Computed values

[r2SCAN] rhombohedral Ca3SiO5 [#160], +1% uniaxial strain along [0001], other dimensions held: calculated electronic band gap = 3.84 eV
[revPBE0] CsK2Rb2F5 [#12]: calculated electronic band gap = 8.68 eV
[HSE06+D3] N2O [#62]: calculated electronic band gap = 7.61 eV
[HSE06] ScSbO4 [Cmmm], -1.6% uniaxial strain along [010]: calculated electronic band gap = 3.36 eV